Mn2SbVO6 (P21/c), (010) surface, 5.4 Å film
functional: PBEsol
remark: not the ground state
largest local magnetic moment (spin contribution): 4.033 μ_B

normal spinel MgAl2O4, molybdenum dopant on an aluminum site, 1 out of 16
functional: DD-RSH-CAM
remark: doubtful: differences from other cells or methods may come from unequal k-meshes, smearings or other settings
largest local magnetic moment (spin contribution): 1.996 μ_B

ZnSiO3 (Ibam), niobium dopant on a zinc site, dopant: Nb, 12.5%
functional: r2SCAN0
remark: doubtful: differences from other cells or methods may come from unequal k-meshes, smearings or other settings
largest local magnetic moment (spin contribution): 1.515 μ_B

NbWMoCo5 (Amm2), neutral vacant niobium site, 32-atom host supercell
functional: PBEsol
remark: doubtful
largest local magnetic moment (spin contribution): 0.312 μ_B

EuTiO3Cl, (100)-cut slab, ca. 9 Å thick, outermost oxygen exchanged for selenium
functional: r2SCAN
largest local magnetic moment (spin contribution): 6.284 μ_B

Li3RhH4 (Cmcm), neutral H vacancy (site 2 of 2), 48-atom cell
functional: DD-r2SCANH
remark: doubtful: the result may have an error that comes from the set-up or the analysis
largest local magnetic moment (spin contribution): 0.210 μ_B

Tm, (001)-cut slab, ca. 8 Å thick, outermost thulium exchanged for lanthanum
functional: PBEsol+SOC
largest local magnetic moment (spin contribution): 1.172 μ_B
largest absolute orbital contribution to an atom's magnetic moment: 2.004 μ_B

KGeVCl6 (P312)
functional: PBEsol
largest local magnetic moment (spin contribution): 1.867 μ_B

(010) Mn2ZrWO8 surface (Cmmm), 10.5 Å slab
functional: HISS
remark: not the ground state
largest local magnetic moment (spin contribution): 3.559 μ_B

Sr2CoNbO6 (Fm-3m), La substituting for Sr, 1 in 8
functional: r2SCAN
largest local magnetic moment (spin contribution): 2.990 μ_B

BaCu3O4 (Cmmm)
functional: LDA+U
largest local magnetic moment (spin contribution): 0.002 μ_B

Sn3O4 (P2_1/c), tantalum dopant on a tin site (3-fold site), 1 out of 12
functional: r2SCAN
remark: doubtful: differences from other cells or methods may come from unequal k-meshes, smearings or other settings
largest local magnetic moment (spin contribution): 0.230 μ_B

TiCo2Al2 (I4/mmm)
functional: PBEsol+SOC
largest local magnetic moment (spin contribution): 1.269 μ_B
largest absolute orbital contribution to an atom's magnetic moment: 0.045 μ_B

RbMn5S8 (C2/m)
functional: HSE06
largest local magnetic moment (spin contribution): 3.926 μ_B

Co3Al2B2 (Cmmm), (100) surface, 5.8 Å film
functional: r2SCAN
largest local magnetic moment (spin contribution): 1.659 μ_B

Y2Sc3AlN6 (C2), neutral vacant yttrium site (site 1 of 2), 48-atom host supercell
functional: LDA
largest local magnetic moment (spin contribution): 0.332 μ_B